First-principles data

When the recoil ejection of GaCl from the surface of bare GaAs(110) + 5.9 Cl/nm² (kick along the outward normal to the group GaCl as a whole, which has 2 Ga-As and 1 Ga-Cl bonds to the surface and whose Ga lies 1.95 Å below the highest atom, 1.35 nm² cell at 0 K, one trajectory after a recoil of 4.296 eV) is calculated with r²SCAN molecular dynamics, the perpendicular kinetic energy E⊥ of GaCl at 21.09 fs is 3.61 eV, the perpendicular kinetic energy E⊥ of GaCl at 42.07 fs is 2.43 eV, the perpendicular kinetic energy E⊥ of GaCl at 66.58 fs is 1.40 eV, the perpendicular kinetic energy E⊥ of GaCl at 102.31 fs is 0.75 eV, the perpendicular kinetic energy E⊥ of GaCl at 151.43 fs is 0.53 eV and the perpendicular kinetic energy E⊥ of GaCl at 205.01 fs is 0.46 eV.